transition-state theory on r2SCAN+rVV10 (no better than guessing on published processes) run on bare Ru(0001) versus amorphous Si2N2O with 1.7 NH2, 3.4 OH and 3.4 NH per nm², initial uptake of RuO4 with no inhibitor, precursor pressure at the surface 10 Pa (remark: this method missed its lab check on sticking probabilities; first steps on ideal surfaces, not a film's selectivity; one patch of a glass that a learned potential made; the limits are for a further step that takes 1 s or no time; the slab has a lower form; this approach missed its lab check on selectivity; uptake on Ru(0001) may be too high) finished: lower limit of log10 of the uptake-rate ratio Ru(0001)/Si2N2O at 150 °C = 9.5, lower limit of log10 of the uptake-rate ratio Ru(0001)/Si2N2O at 250 °C = 8.4, lower limit of log10 of the uptake-rate ratio Ru(0001)/Si2N2O at 350 °C = 7.6, upper limit of the log10 uptake-rate ratio Ru(0001)/Si2N2O at 150 °C = 19.5, upper limit of the log10 uptake-rate ratio Ru(0001)/Si2N2O at 250 °C = 19.0, upper limit of the log10 uptake-rate ratio Ru(0001)/Si2N2O at 350 °C = 18.7